Simulation summary

1. rocksalt-structured MgO/CaO superlattice with (110) interfaces, 1 and 1 cation planes in turn, stress-free, space group P4/mmm, pseudocubic axes a ≤ b, single domain at 0 K and fixed strain: r2SCAN+rVV10 with PBEsol's Born charges and ε∞ (remark: not checked against measurements; r2SCAN+rVV10 misses the rise in permittivity seen in real (Be,Mg)O films) secant permittivity along the layer normal between ±1 MV/cm 36.8, dielectric polarisation induced along the layer normal by a 1 MV cm⁻¹ field 3.17 μC/cm², out-of-plane ESD at 1 MV/cm 1.59 J/cm³